Calculated properties

With RPBE, we obtain for Co diffusion along the Σ19 (331)[1-10] symmetric tilt grain boundary in fcc Cu (remark: the same calculation in r2SCAN missed its lab check) a migration energy of the Co–vacancy pair on Cu sites along [11̄0] of 0.35 eV, a migration energy of the Co–vacancy pair on Cu sites along [116̄] of 0.41 eV, an energy barrier for Co interstitial or interstitialcy migration along [11̄0] of 0.44 eV and an energy barrier for Co interstitial or interstitialcy migration along [116̄] of 0.52 eV.